Simulation summary

Calculations on an O atom (bonded to 2 In and 1 Ga; 3.87 Å from the defect) at an O vacancy (charge 0; the missing O was bonded to 3 Ga; nearest metals Ga at 1.6 Å, Ga at 2.0 Å, Ga at 2.1 Å, In at 3.3 Å and Ga at 3.4 Å) in amorphous In-Ga oxide (In:Ga = 1:2) with r2SCAN (remark: such values missed their lab check; a learned potential made the glass; includes a lasting rearrangement of the glass; the sign means little, as η is near 1) yield a ¹⁷O quadrupole coupling C_Q (eQV_zz/h) of 4.01 MHz and an electric-field-gradient (EFG) asymmetry η of 0.93. With HSE06 on r2SCAN geometries, we obtain for an O atom (bonded to 3 In and 1 Ga; 3.09 Å from the defect) (the higher in coupling of 2 such) at an O vacancy holding one H (charge +1; as H on metal; the missing O was bonded to 2 In and 1 Ga; nearest metals Ga at 1.9 Å, In at 2.1 Å, In at 2.7 Å, In at 3.3 Å and In at 3.5 Å) in In-Ga-O in the amorphous phase (In:Ga at. ratio 2:1) (remark: such values missed their lab check; a learned potential made the glass) a ¹⁷O quadrupole coupling C_Q (eQV_zz/h) of 2.68 MHz. Calculations on an O atom (bonded to 3 Ga at 1.79 to 1.93 Å) in Ga2O3 with an amorphous structure (defect-free, quenched sample 7) with r2SCAN with semicore states (remark: such values missed their lab check; a learned potential made the glass; the sign means little, as η is near 1) yield a ¹⁷O quadrupole coupling C_Q (eQV_zz/h) of -4.62 MHz. With LAK on r2SCAN geometries, we obtain for an O atom (bonded to 1 In, 1 Ga and 1 Zn; 3.11 Å from the defect) at an O vacancy (charge 0; the missing O was bonded to 2 In and 1 Ga; nearest metals Zn at 1.5 Å, Ga at 1.8 Å, In at 2.2 Å, In at 2.4 Å and In at 3.7 Å) in amorphous InGaZnO_x (In/Ga/Zn molar ratio 1/2/1) (remark: such values missed their lab check; a learned potential made the glass) a ¹⁷O quadrupole coupling C_Q (eQV_zz/h) of 5.17 MHz. With LAK on r2SCAN geometries, we obtain for an O atom (bonded to 4 Zn; 3.02 Å from the defect) at an O vacancy with two H 4.3 Å away (charge 0; as two H on metals; the missing O was bonded to 4 In; the metals nearest to the vacant site are In at 2.2 Å, In at 2.7 Å, In at 2.7 Å, In at 2.9 Å and Zn at 3.0 Å) in amorphous In-Zn oxide (In:Zn = 1:2) (remark: such values missed their lab check; a learned potential made the glass; includes a lasting rearrangement of the glass) a ¹⁷O quadrupole coupling C_Q (eQV_zz/h) of 2.61 MHz. Calculations on an O atom (bonded to 2 In and 2 Zn at 1.96 to 2.39 Å) in In-Zn-O in the amorphous phase (In:Zn at. ratio 5:1) (defect-free, quenched sample 4) with r2SCAN with semicore states (remark: such values missed their lab check; a learned potential made the glass; the sign means little, as η is near 1) yield a ¹⁷O quadrupole coupling C_Q (eQV_zz/h) of 1.50 MHz. With LAK on r2SCAN geometries, we obtain for an O atom (bonded to 2 In and 1 Ga; 2.88 Å from the defect) at an O vacancy with one H 2.8 Å away (charge -1; as H on metal; the missing O was bonded to 3 Ga; the metals nearest to the vacant site are Ga at 1.5 Å, Ga at 1.7 Å, Ga at 2.2 Å, Ga at 3.2 Å and Ga at 3.3 Å) in In-Ga-O in the amorphous phase (In:Ga at. ratio 1:5) (remark: such values missed their lab check; a learned potential made the glass; metals trap two of the electrons, and in HSE06 such forms are almost never as stable as charge +1) a ¹⁷O quadrupole coupling C_Q (eQV_zz/h) of 5.75 MHz. With HSE06 on r2SCAN geometries, we obtain for an O atom (bonded to 3 Ga; 3.95 Å from the defect) at interstitial H (charge -1; as H on metal; nearest metals Ga at 1.7 Å, Zn at 1.8 Å, Ga at 2.2 Å, Zn at 3.0 Å and Ga at 3.1 Å) in amorphous Ga-Zn oxide (Ga:Zn = 2:1) (remark: such values missed their lab check; a learned potential made the glass; usually not the lowest form at this charge) a ¹⁷O quadrupole coupling C_Q (eQV_zz/h) of 3.81 MHz. With r2SCAN, we obtain for an O atom (bonded to 4 Zn; 2.81 Å from the defect) at interstitial H (charge -1; as H on metal; nearest metals Zn at 1.6 Å, Zn at 1.7 Å, Zn at 2.8 Å, Zn at 3.1 Å and Zn at 3.2 Å) in In-Zn-O in the amorphous phase (In:Zn at. ratio 1:3) (remark: such values missed their lab check; a learned potential made the glass; usually not the lowest form at this charge; includes a lasting rearrangement of the glass) a ¹⁷O quadrupole coupling C_Q (eQV_zz/h) of -1.88 MHz and an electric-field-gradient (EFG) asymmetry η of 0.80. Calculations on an O atom (bonded to 1 In and 3 Zn; 3.35 Å from the defect) at an O vacancy with one H 2.4 Å away (charge -1; as H on metal; the missing O was bonded to 1 In, 1 Ga and 2 Zn; the metals nearest to the vacant site are Zn at 1.5 Å, Zn at 1.6 Å, In at 2.0 Å, Ga at 3.0 Å and Ga at 3.6 Å) in amorphous In-Ga-Zn oxide (In:Ga:Zn = 1:1:2) with LAK on r2SCAN geometries (remark: such values missed their lab check; a learned potential made the glass; it may ionize in a larger cell; metals trap two of the electrons, and in HSE06 such forms are almost never as stable as charge +1; includes a lasting rearrangement of the glass) yield a ¹⁷O quadrupole coupling C_Q (eQV_zz/h) of 1.66 MHz. With r2SCAN with semicore states, we obtain for an O atom (bonded to 4 Zn at 1.89 to 2.10 Å) in Ga-Zn-O in the amorphous phase (Ga:Zn at. ratio 1:5) (defect-free, quenched sample 4) (remark: such values missed their lab check; a learned potential made the glass) a ¹⁷O quadrupole coupling C_Q (eQV_zz/h) of -2.84 MHz. Calculations on an O atom (bonded to 3 In and 1 Zn; 3.81 Å from the defect) at interstitial H (charge -1; as a hydroxyl; nearest metals Ga at 2.2 Å, Zn at 2.3 Å, In at 2.4 Å, In at 3.0 Å and In at 3.0 Å) in amorphous InGaZnO_x (In/Ga/Zn molar ratio 2/1/1) with HSE06 on r2SCAN geometries (remark: such values missed their lab check; a learned potential made the glass; it may ionize in a larger cell; metals trap two of the electrons, and in HSE06 such forms are almost never as stable as charge +1) yield a ¹⁷O quadrupole coupling C_Q (eQV_zz/h) of -3.66 MHz. With LAK on r2SCAN geometries, we obtain for an O atom (bonded to 4 In; 2.74 Å from the defect) at an O vacancy (charge +2; the missing O was bonded to 3 In; nearest metals In at 2.5 Å, In at 2.6 Å, In at 2.9 Å, Ga at 3.1 Å and In at 3.2 Å) in In-Ga-O in the amorphous phase (In:Ga at. ratio 3:1) (remark: such values missed their lab check; a learned potential made the glass; includes a lasting rearrangement of the glass) a ¹⁷O quadrupole coupling C_Q (eQV_zz/h) of -3.00 MHz. With r2SCAN, we obtain for an O atom (bonded to 2 In and 1 Zn; 3.05 Å from the defect) at an O vacancy holding two H (charge +2; as one H on metal and a hydroxyl; the missing O was bonded to 3 In and 1 Ga; nearest metals Ga at 1.8 Å, In at 2.2 Å, In at 2.5 Å, In at 2.8 Å and In at 3.6 Å) in amorphous InGaZnO_x (In/Ga/Zn molar ratio 10/1/1) (remark: such values missed their lab check; a learned potential made the glass; includes a lasting rearrangement of the glass) a ¹⁷O quadrupole coupling C_Q (eQV_zz/h) of 3.56 MHz and an electric-field-gradient (EFG) asymmetry η of 0.48. With LAK on r2SCAN geometries, we obtain for an O atom (bonded to 1 In and 2 Ga; to 3 Ga without the defect; 2.46 Å from the defect) at interstitial H (charge -1; as a hydroxyl; nearest metals Ga at 2.4 Å, Ga at 2.5 Å, In at 2.6 Å, Ga at 2.7 Å and In at 2.9 Å) in amorphous InGaZnO_x (In/Ga/Zn molar ratio 2/3/1) (remark: such values missed their lab check; a learned potential made the glass; it may ionize in a larger cell; metals trap two of the electrons, and in HSE06 such forms are almost never as stable as charge +1) a ¹⁷O quadrupole coupling C_Q (eQV_zz/h) of 5.16 MHz. Calculations on an O atom (bonded to 3 Ga at 1.83 to 1.90 Å) in Ga-Zn-O in the amorphous phase (Ga:Zn at. ratio 5:1) (defect-free, quenched sample 6) with r2SCAN with semicore states (remark: such values missed their lab check; a learned potential made the glass) yield a ¹⁷O quadrupole coupling C_Q (eQV_zz/h) of 6.63 MHz. With LAK on r2SCAN geometries, we obtain for an O atom (bonded to 2 In, 1 Ga and 1 Zn; 3.07 Å from the defect) at an O vacancy holding one H (charge +1; as H on metal; the missing O was bonded to 2 In and 2 Zn; nearest metals Zn at 2.0 Å, In at 2.3 Å, In at 2.3 Å, Zn at 3.0 Å and Zn at 3.1 Å) in amorphous InGaZnO_x (In/Ga/Zn molar ratio 2/1/3) (remark: such values missed their lab check; a learned potential made the glass) a ¹⁷O quadrupole coupling C_Q (eQV_zz/h) of -2.72 MHz. With r2SCAN, we obtain for an O atom (bonded to 1 In, 1 Ga and 1 Zn; 3.75 Å from the defect) at interstitial H (charge +1; as a hydroxyl; nearest metals Zn at 2.4 Å, In at 2.5 Å, Zn at 2.6 Å, Ga at 2.8 Å and Zn at 3.5 Å) in amorphous InGaZnO_x (In/Ga/Zn molar ratio 1/3/2) (remark: such values missed their lab check; a learned potential made the glass) a ¹⁷O quadrupole coupling C_Q (eQV_zz/h) of 5.40 MHz and an electric-field-gradient (EFG) asymmetry η of 0.56. With r2SCAN, we obtain for an O atom (bonded to 2 In and 1 Ga; 2.93 Å from the defect) at an O vacancy (charge 0; the missing O was bonded to 1 In and 2 Ga; nearest metals In at 1.3 Å, Ga at 1.6 Å, In at 3.5 Å, Ga at 3.5 Å and Ga at 3.5 Å) in amorphous In-Ga oxide (In:Ga = 1:1) (remark: such values missed their lab check; a learned potential made the glass; includes a lasting rearrangement of the glass) a ¹⁷O quadrupole coupling C_Q (eQV_zz/h) of 5.03 MHz and an electric-field-gradient (EFG) asymmetry η of 0.44. Calculations on an O atom (bonded to 1 In and 3 Zn; 2.93 Å from the defect) at an O vacancy holding one H (charge +1; as H on metal; the missing O was bonded to 2 In and 2 Zn; nearest metals Zn at 2.0 Å, In at 2.2 Å, Zn at 2.3 Å, In at 2.4 Å and In at 2.8 Å) in amorphous In-Zn oxide (In:Zn = 1:5) with HSE06 on r2SCAN geometries (remark: such values missed their lab check; a learned potential made the glass) yield a ¹⁷O quadrupole coupling C_Q (eQV_zz/h) of -1.97 MHz. With LAK on r2SCAN geometries, we obtain for an O atom (bonded to 1 Ga and 3 Zn; 3.93 Å from the defect) at an O vacancy holding two H (charge +2; as one H on metal and a hydroxyl; the missing O was bonded to 2 Ga and 1 Zn; nearest metals Ga at 1.8 Å, Zn at 2.2 Å, Ga at 2.9 Å, Zn at 3.1 Å and Ga at 3.2 Å) in Ga-Zn-O in the amorphous phase (Ga:Zn at. ratio 1:1) (remark: such values missed their lab check; a learned potential made the glass; the sign means little, as η is near 1) a ¹⁷O quadrupole coupling C_Q (eQV_zz/h) of 2.63 MHz. With r2SCAN, we obtain for an O atom (neighbours Ga at 1.87 Å (which has 4 O), Ga at 1.88 Å (4 O), Zn at 2.00 Å (4 O); 3.69 Å from the defect) at interstitial H (charge -1; as H on metal; nearest metals Zn at 1.7 Å, Ga at 1.9 Å, Ga at 2.8 Å, In at 2.8 Å and Zn at 2.9 Å) in amorphous InGaZnO_x (In/Ga/Zn molar ratio 1/3/6) (remark: such values missed their lab check; a learned potential made the glass; usually not the lowest form at this charge) a ¹⁷O quadrupole coupling C_Q (eQV_zz/h) of 5.01 MHz and an electric-field-gradient (EFG) asymmetry η of 0.50. With r2SCAN, we obtain for an O atom (bonded to 1 In and 3 Zn; 3.60 Å from the defect) at an O vacancy with one H 4.0 Å away (charge -1; as H on metal; the missing O was bonded to 2 In and 2 Zn; the metals nearest to the vacant site are Ga at 1.6 Å, In at 1.6 Å, Zn at 2.1 Å, Ga at 3.2 Å and Zn at 3.4 Å) in amorphous InGaZnO_x (In/Ga/Zn molar ratio 3/1/1) (remark: such values missed their lab check; a learned potential made the glass; it may ionize in a larger cell; metals trap two of the electrons, and in HSE06 such forms are almost never as stable as charge +1; the sign means little, as η is near 1) a ¹⁷O quadrupole coupling C_Q (eQV_zz/h) of -0.91 MHz and an electric-field-gradient (EFG) asymmetry η of 0.98. With HSE06 on r2SCAN geometries, we obtain for an O atom (bonded to 1 In and 3 Zn; 2.74 Å from the defect) at an O vacancy holding one H (charge +1; as H on metal; the missing O was bonded to 1 In and 2 Zn; nearest metals Zn at 1.9 Å, In at 1.9 Å, Zn at 2.4 Å, In at 3.4 Å and In at 3.5 Å) in amorphous In-Zn oxide (In:Zn = 2:1) (remark: such values missed their lab check; a learned potential made the glass) a ¹⁷O quadrupole coupling C_Q (eQV_zz/h) of 4.01 MHz.